At the PBEsol level, Gd₂MnCo₂ in Immm, #71 (remark: without LO-TO splitting) shows a maximum zone-center phonon frequency (no LO-TO splitting) of 231 1/cm.
At the r2SCAN level, TiHfAu in P4/nmm shows a phonon-limited in-plane resistivity ρ_ab at 300 K of 63.35 μΩ cm, an e-ph resistivity at 300 K (I ∥ c) of 140.5 μΩ cm, an electron-phonon interaction constant lambda of 0.976 and a conduction-electron mean free path at 300 K of 2.022 nm.
According to PBEsol, V₂RhC in R3̄m, #166 has a bulk resistivity at room temperature of 22.4 μΩ cm.
According to PBEsol, Ni8Sn in I4/mmm has a density of states within about 0.2 eV of the Fermi energy of 1.447 states/eV per atom, a spin polarization ratio near the Fermi energy of -53.00 % and a maximum site-projected spin moment of 0.376 Bohr magnetons.
At the HLE16 level, InAl₃P₃As in P3m1, #156 shows a theoretical lowest direct band-gap energy E_dir of 2.215 eV.
At the r2SCAN+D3(BJ) level, Sn₂TeS₆ in P3̄1m, #162 shows a formation enthalpy of -0.39 eV atom⁻¹.
At the HSE06 level, InSnF5 in Immm (+0.75% biaxial strain in the (001) plane) shows a theoretical lowest direct band-gap energy E_dir of 3.979 eV.
According to PET-OMat-S (machine-learned potential), Si₅GeSn₄ in I4̄m2, #119 (P = 4 GPa) has a V/N of 25.1 A^3/atom.
At the r2SCAN+D3(BJ)-ATM level, Fr₅CuO₂Te in P4/mmm, #123 shows a formation enthalpy of -1.13 eV atom⁻¹.
At the PBEsol level, MoRuIrO₆ in P3m1, #156 (biaxial ε_∥ = -0.5%, (0001) plane) shows a lowest optical-branch frequency at the BZ center (negative for an imaginary mode) of 149.3 1/cm.
According to r2SCAN, Cd₆SSe₂Te₃ in Pm, #6 has a formation enthalpy of -0.66 eV atom⁻¹.
According to rVV10, ZrN₂O₆F₂ in P3̄m1, #164 has a lowest optical-branch frequency at the BZ center (negative for an imaginary mode) of -82.14 1/cm.
At the r2SCAN level, ZrTiNbN₃ in P3m1, #156 shows an a-axis length of 3.122 Å, a unit-cell parameter c of 7.642 Å, a density ρ of 7.053 g cm⁻³ and a mean distance to the closest neighbouring atom of 2.186 Å.
At the PET-OMAD-S (machine-learned potential) level, GaAlIn₂SbAs₃ in Pmm2, #25 shows a bulk elastic modulus of 55 GPa.
At the PBEsol level, Nb₂N in Pnnm, #58 shows a formation enthalpy of -1.04 eV atom⁻¹. As measured, Nb2N (phase not stated) has a formation enthalpy of -59.9 kcal/mol, or -0.866 eV/atom (298 K).
According to SOGGA, YNiHgSi2 in I-4m2 has a lowest optical-branch frequency at the BZ center (negative for an imaginary mode) of 88.73 1/cm.
At the r2SCAN level, Zr₃Mo in Immm, #71 shows an a-axis length of 3.421 Å, a b-axis lattice constant of 4.952 Å, a unit-cell parameter c of 9.955 Å, a density ρ of 7.278 g cm⁻³ and a mean distance to the closest neighbouring atom of 2.821 Å.
According to PBEsol, Al₂BAs₃ in I4̄m2, #119 (biaxial ε_∥ = +1.5%, (001) plane) has a V/N of 20.0 A^3/atom.
At the PBEsol+D3(BJ) level, PbCl₄ in C2/c, #15 shows a lowest optical-branch frequency at the BZ center (negative for an imaginary mode) of 31.61 1/cm.
At the MACE-MPA-0 (machine-learned potential) level, La₆Cu₃Ni in Amm2, #38 (remark: doubtful: the cell and its end members may not have kept one structure) shows an enthalpy of mixing ΔH_mix from the I4/mmm end members La₃Cu₂ and La₃Ni₂ of 3.507 meV per atom.
According to PBEsol, Cs₂AgBiBr₆ double perovskite has a formation enthalpy of -1.26 eV atom⁻¹.
At the SG4 level, HfGaSi in Imma, #74 shows a density of states within about 0.2 eV of the Fermi energy of 0.583 states/eV per atom.
At the r2SCAN level, Cd2Be3S2Te3 in R3m shows an electron effective mass m* of 0.24 mₑ.
At the PBEsol level, BaPtGaSn₂ in Imm2, #44 shows a formation enthalpy of -0.71 eV atom⁻¹.